## A15 Nb3Pt (Pm-3n), Zn substituting for Nb, 1 in 24
r²SCAN results
cell parameter a: 5.161 angstrom
average distance from the impurity site to the 14 nearest atoms: 2.988 angstrom
lattice volume change on a per-atom basis: -0.604 %

## BaPbCa2Te4 (P4/mmm)
HSE06 results
ΔE_mix vs. P4/mmm BaCaTe2 and P4/mmm PbCaTe2: 16.32 meV atom⁻¹